Simulation summary

We ran DFT-HSE06 on Hg₂AsI [R3m] and found that its calculated band gap is 0.00 eV.
We ran DFT-PBE on Al₈CoY₂ [P4/mmm] (pressure: 10 GPa) and found that its calculated band gap is 0.00 eV.